Crystal; Space group; Case; Functional; Remark; Distance from Ca to C (the 4 nearest C) [Å]; Stretching force constant between Ca and C (the 4 nearest C) [eV/Å²]
C; Fd3̄m, no. 227; Ca_C defect, defect charge of -2; PBEsol; from a small supercell, whose images affect the defect strongly; 1.95; 25.4